Computed values

* fourth transition state in the aqueous cleavage of the Hf-N bond of Hf(NH2)3-NHHf(NH2)3 (a cluster model of a nitrogen-rich nitride of Hf) by HF2⁻, 3 further explicit waters, etchant at 1 mol/L, a path on which the metal first binds the new group; at this point: Hf-N breaks: ωB97M-V/SMD//B3LYP-D4 Hf-N Wiberg bond order (bond to the leaving group) 0.08, intrinsic atomic orbital charge on the central Hf 1.64 e, intrinsic atomic orbital charge on the leaving N -1.01 e